- hydroxylated α-Al2O3(0001) slab carrying 15.3 bridging OH groups per square nanometre, reaction O-H* + SiI4 → O-SiI3* + HI (first ligand exchange), in-plane supercell area of 1.37 nm²: r2SCAN+rVV10 length of the new Si-O bond in the product 1.58 Å